| formula | symmetry | method | result |
|---|---|---|---|
| LaNb3O9 | P21/m | r2SCAN + SOC | valence spin splitting 0.00 meV; valence spin splitting coefficient α 0.00 eV Å; conduction spin splitting 0.00 meV; conduction spin splitting coefficient α 0.00 eV Å |
| monoclinic AuLiCl4 | C2/c | r2SCAN + SOC | valence spin splitting 0.00 meV; valence spin splitting coefficient α 0.00 eV Å; conduction spin splitting 0.00 meV; conduction spin splitting coefficient α 0.00 eV Å |
| monoclinic C4H20N4O6P2Zn | P21/c | r2SCAN + SOC | valence spin splitting 0.00 meV; valence spin splitting coefficient α 0.00 eV Å; conduction spin splitting 0.00 meV; conduction spin splitting coefficient α 0.00 eV Å |
| orthorhombic GaF3 | Pnma | r2SCAN + SOC | valence spin splitting 0.00 meV; valence spin splitting coefficient α 0.00 eV Å; conduction spin splitting 0.00 meV; conduction spin splitting coefficient α 0.00 eV Å |
| Ba3Al2(HPO3)6 | R-3 | r2SCAN + SOC | valence spin splitting 0.00 meV; valence spin splitting coefficient α 0.00 eV Å; conduction spin splitting 0.00 meV; conduction spin splitting coefficient α 0.00 eV Å |
| rhombohedral In2Zn3O6 | R3m | r2SCAN + SOC | valence spin splitting 0.00 meV; conduction spin splitting 0.00 meV |
| InBrF | C2/m | r2SCAN + SOC | valence spin splitting 0.00 meV; valence spin splitting coefficient α 0.00 eV Å; conduction spin splitting 0.00 meV; conduction spin splitting coefficient α 0.00 eV Å |
| Si2H6S | Pbcn | r2SCAN + SOC | valence spin splitting 0.00 meV; valence spin splitting coefficient α 0.00 eV Å; conduction spin splitting 0.00 meV; conduction spin splitting coefficient α 0.00 eV Å |